With HSE06 on r2SCAN geometries, we obtain for Li interstitial at the Si-core Lomer dislocation in cubic CSi (F4̄3m, #216) (Burgers vector 1/2⟨110⟩, line along ⟨110⟩, glide plane (001), core structure: 5/7 ring, one defect per 12.3 Å of line) (remark: the same calculation in r2SCAN missed its lab check in Si; the crystal between the cell's cores is strongly sheared) a binding energy to the dislocation (positive if they attract, charge +1) of 1.58 eV. Calculations on the As vacancy at the Ga core of the Lomer dislocation in cubic AsGa (F4̄3m, #216) (Burgers vector 1/2⟨110⟩, line along ⟨110⟩, glide plane (001), core structure: 5/7 ring, one defect per 16.0 Å of line) with dielectric-dependent r2SCAN hybrid on r2SCAN geometries (remark: the same calculation in r2SCAN missed its lab check in Si; may be much too strong, as the cell's other dislocations add to the shear; includes the potential of a charged line, which depends on the cell; the crystal between the cell's cores is strongly sheared) yield a binding energy to the dislocation (positive if they attract, charge +1) of 2.33 eV. With DFT-r2SCAN, we obtain for interstitial Mn at the perfect screw dislocation in Si (Fd-3m) (Burgers vector 1/2⟨110⟩, line along ⟨110⟩, core structure: glide set, reconstructed with a double period, one defect per 15.4 Å of line) (remark: this method missed its lab check; the clean core has a lower form, which was corrected for) a binding energy to the dislocation (positive if they attract, Fermi level 0.21 eV above the valence band) of 0.77 eV and a binding energy to the dislocation (positive if they attract, Fermi level 0.57 eV above the valence band) of 0.74 eV.